* Sc2N (scandium nitride) in R-3m: DFT-HSE06 θ_D from elastic constants 536.2 K
* Pt4Si5Ge3 in P-43m: DFT-HSE06 bulk elastic modulus 154 GPa
* Mg2SiO4 in Fddd: HSE06+BSE n_BSE(589 nm) 1.753; vs measured: Mg2SiO4 (forsterite): refractive index 1.67 (at 589 nm, single value for birefringent crystal)
* NbSnS2Se2 in P-6m2, under 1.5 GPa: DFT (LDA) lowest optical phonon frequency at Γ (imaginary shown as negative) 45.31 cm-1
* La2YAlO6 (lanthanum yttrium aluminum oxide) in R-3: HSE06+BSE (remark: doubtful) binding energy of the first direct exciton 0.587 eV, lowest optically allowed excitonic transition energy 5.615 eV, n_BSE(589 nm) 2.125
* Eu4SeTe3 in R-3m: DFT-PBEsol calculated density 7.159 g cm⁻³, average nearest-neighbor distance 3.123 Å, lattice parameter a 4.437 Å, c-axis lattice parameter 43.66 Å, ⟨d_NN⟩ (Eu site, 6-fold coordination) 3.143 Å
* BaSrZr2O6 in R3: DFT-PBEsol average ε_∞ 4.192, n_avg (long-wavelength limit, mean over directions) 2.047, extraordinary minus ordinary refractive index -0.108
* GaP (gallium phosphide): PET-OMAD-S (machine-learned potential) bulk elastic modulus 78 GPa; vs measured: bulk modulus 88.3 GPa
* KLiPdCl6 (potassium lithium palladium chloride) in P312: DFT-r2SCAN static dielectric constant 5.8
* WMoS3Se in P3m1, under 4 GPa: DFT (LDA) calculated minimum vertical band gap 1.341 eV
* Hf-Al compound HfAl5 in Cmmm, uniaxial strain ∥ [001]: +1%: DFT-HSE06 (remark: without LO-TO splitting) top zone-centre optical mode 321 cm-1
* Y2PSb in P4/mmm: DFT-PBEsol lowest optical phonon frequency at Γ (imaginary shown as negative) 77.78 cm-1
* PbSn4Te5 (lead tin telluride) in R-3m: BLYP (remark: doubtful) electron effective mass 0.14 m0
* CdGa2Se2Te2 in C2: DFT-r2SCAN average ε_∞ 7.587, n_avg (long-wavelength limit, mean over directions) 2.754
* GaAlTe3 in Cc: DFT-PBEsol (remark: doubtful) electron effective mass 0.47 m0
* TiMnRhSi (titanium manganese rhodium silicide) in F-43m: DFT-PBEsol bulk elastic modulus 242 GPa
* zinc-blende SiGe, +3.6% (111) biaxial strain, out-of-plane dimension fixed: LC-ωPBE calculated band gap E_g 5.24 eV; vs measured: Si0.5Ge0.5 (alloy, amorphous): optical gap 1.45 eV (film, hydrogenated a-Si,Ge:H, about 50 at.% Ge, glow discharge, Tauc plot)
* CsHgInBr6 (cesium mercury indium bromide) in P312: DFT-PBEsol electron effective mass 0.46 m0
* AlSnTe3 in P-31m, +1% biaxial strain in the (0001) plane: RS-DDH calculated band gap E_g 0.78 eV
* scheelite-type BaMoO4, uniaxial strain ∥ [100]: +0.8%: SevenNet-0 (machine-learned potential) strain-induced change in total energy 0.158 meV per atom, longitudinal stress in uniaxial tension (+) or compression (−) 0.367 GPa
* Gd-Y-Ir-Ga compound GdYIr3Ga in R3m, under 8 GPa: DFT-PBEsol lattice parameter a 5.434 Å, c-axis lattice parameter 11.86 Å, calculated density 14.66 g cm⁻³, average nearest-neighbor distance 2.657 Å, d_min(Y–first shell) 2.929 Å, distance from yttrium to the furthest atom in its first coordination sphere 3.287 Å
* Ti-Mo compound TiMo3 in P4/mmm: AM05 DOS near E_F (about ±0.2 eV) 0.757 states/eV per atom, mean Fermi velocity ⟨v_F⟩ 5.742 10⁵ m/s, structural energy difference relative to the Immm form 35.05 meV per atom
* Zn3CdIn2P2N8 in P1: DFT-r2SCAN atomic volume 12.0 A^3/atom
* La-Ti-Ni compound LaTi2Ni in P4/mmm: optB86b-vdW calculated band gap E_g 0.00 eV